{"compound": "Hf substituting for Mo next to O substituting for S in free-standing single-layer 2H-MoS2", "method": "HSE06", "remark": "not checked against measurements", "binding energy of the complex (> 0 is attractive) for neutral defects [eV]": 0.58}